Computed values

Zn6LaSc in P4/mmm
functional: PET-OMAD-S (machine-learned potential)
elastic stiffness c44: 17.95 GPa
Poisson's ratio (Voigt–Reuss–Hill average): 0.380
longitudinal sound velocity vl (polycrystalline): 3.754 km/s
polycrystalline transverse sound velocity: 1.651 km/s
Debye characteristic temperature from elastic data: 213.5 K

tetragonal In-Sc-Ni compound InSc2Ni in P4/mmm
functional: PBEsol
formation energy from the elements: -0.51 eV/atom

monoclinic Ge4Sn4S2Te5Se in P2/m, (001)-plane biaxial strain: +3%
functional: PBEsol
strain energy: 11.15 meV per atom
mean in-plane stress σ∥ (positive = tensile): 2.293 GPa

tetragonal calcium iridium indium silicide Ca2Ir4InSi3 in P-4m2
functional: vdW-DF3-opt2
N(E) within ~0.2 eV of EF: 0.405 states/eV per atom

tetragonal calcium cobalt germanide CaCoGe in P4/nmm, under 6 GPa pressure
functional: r2SCAN
V/N: 17.3 Å³/atom

orthorhombic Pd-Au-Cu-Sn compound Pd4AuCuSn2 in Pmmm, (001)-plane biaxial strain: -1.5%
functional: PBEsol
N(E) within ~0.2 eV of EF: 0.559 states/eV per atom
strain energy: 3.779 meV per atom
mean in-plane stress σ∥ (positive = tensile): -2.693 GPa

tetragonal V-Pt compound V3Pt5 in P4/mmm
functional: optB88-vdW
V/N: 14.7 Å³/atom

trigonal hafnium tantalum vanadium carbide Hf5TaVC3 in P3m1, under 4.5 GPa pressure
functional: r2SCAN
calculated Eg: 0.00 eV

monoclinic vanadium tin selenide VSn2Se6 in C2/m, uniaxial strain ∥ [010]: +3%
functional: HSE06+D3(BJ)
calculated Eg: 0.00 eV

triclinic C6H6N2O2Te in P-1, (001)-plane biaxial strain: +1%
functional: rVV10
calculated Eg: 2.02 eV

tetragonal Mn-Pt-Ni compound MnPt3Ni4 in P4/mmm, (001)-plane biaxial strain: -1%
functional: r2SCAN
remark: not the ground state
N(E) within ~0.2 eV of EF: 0.796 states/eV per atom
spin polarization around the Fermi energy: -55.42 %
maximum local spin moment: 3.784 Bohr magnetons
local orbital moment on the most magnetic species: 0.010 Bohr magnetons
strain energy: 1.630 meV per atom
mean in-plane stress σ∥ (positive = tensile): -2.057 GPa

monoclinic AgTe2O5 in C2/c
functional: EV93
N(E) within ~0.4 eV of EF: 0.252 states/eV per atom